First-principles data

Within r²SCAN+rVV10 with HSE06 band edges, the point defect Cr_{i} in gallium(III) antimonide-I (with the pure elements as reservoirs) (remark: an unsure finite-size correction; a lower state may be missing; not checked against measurements) is found to have a formation energy with Fermi level in mid gap of 1.61 eV and a most stable charge with Fermi level in mid gap of 1 e.
The point defect Ru_{i} in ferroelectric orthorhombic zirconium(IV) oxide (with the pure elements as reservoirs) was studied in rev-vdW-DF2 with HSE06 band edges (remark: a lower state may be missing; not checked against measurements), where its formation energy with Fermi level in mid gap equals 4.36 eV and its most stable charge with Fermi level in mid gap equals 2 e.
Within HSE06, the point defect Sr_{Al} in zinc-blende aluminium arsenide (space group F-43m) (with the pure elements as reservoirs) (remark: not checked against measurements) is found to have a formation energy with Fermi level in mid gap of 1.47 eV, a most stable charge with Fermi level in mid gap of -1 e, a formation energy with Fermi level at valence band top (charge 0) of 1.72 eV and a formation energy with Fermi level at valence band top (charge -1) of 2.51 eV.
The point defect O_{Se} in 2H-tungsten(IV) selenide (space group P63/mmc) (with the pure elements as reservoirs) was studied in rev-vdW-DF2 with HSE06 band edges (remark: not checked against measurements), where its formation energy with Fermi level in mid gap equals -1.65 eV and its most stable charge with Fermi level in mid gap equals 0.00 e.
The point defect Sn_{Al} in YAl3N4 (space group Cm) (an ordered alloy, on the 2a site with 4 N neighbours at a mean 1.96 Å, with the pure elements as reservoirs) was studied in HSE06 (remark: not checked against measurements), where its formation energy with Fermi level in mid gap equals 2.92 eV, its most stable charge with Fermi level in mid gap equals 1 e, its formation energy with Fermi level at valence band top (charge +1) equals 1.05 eV and its formation energy with Fermi level at valence band top (charge -1) equals 6.66 eV.
Within r²SCAN+rVV10 with HSE06 band edges, the point defect Fe_{i} in zinc-blende indium monophosphide (space group F-43m) (with the pure elements as reservoirs) (remark: a lower state may be missing; not checked against measurements) is found to have a formation energy with Fermi level in mid gap of 1.85 eV and a most stable charge with Fermi level in mid gap of 1 e.
The point defect N_{O} in polar orthorhombic hafnium(IV) oxide (space group Pca21) (on the 4a site with 3 Hf + 1 O neighbours at a mean 2.21 Å, in the growth that favours it most, with chemical potentials relative to the elements of -1.03 eV for N and -4.07 eV for O) was studied in r²SCAN with HSE06 band edges (remark: not checked against measurements), where its formation energy with Fermi level in mid gap equals 1.53 eV.
Interstitial Ar in α-Si3N4 (space group P31c) (with the pure elements as reservoirs) was studied in HSE06 (remark: a lower state may be missing; not checked against measurements), where its formation energy with Fermi level in mid gap equals 3.19 eV, its most stable charge with Fermi level in mid gap equals 0.00 e, its formation energy with Fermi level at valence band top (charge 0) equals 3.19 eV and its formation energy with Fermi level at valence band top (charge -2) equals 14.29 eV.